Calculated properties

r²SCAN+rVV10 predicts that a (0001)-cut slab of B4 (wurtzite, P63mc) GaN with 6 cationic layers and vacuum on both sides (2×2 slab model with a 35 Å² cross section, Cl⁻/H⁺ added to the positive/negative side, 2 per side) (remark: not checked against measurements) has a d̄(Cl) for Cl bound to 1 cation at the positive polar face of 2.19 Å, a mean Bader charge, Cl with CN = 1 (cations), positive-polarization face of -0.64 e, a mean bond distance from Cl to its 3 nearest-neighbor cations at the surface the polarization points toward of 2.58 Å, a mean Bader charge of 3-coordinate chlorine at the positively polarised face of -0.62 e, a mean bond distance from N to its 4 nearest-neighbor cations at the surface the polarization points toward of 1.96 Å and a mean Bader charge of 4-coordinate nitrogen at the positively polarised face of -1.59 e.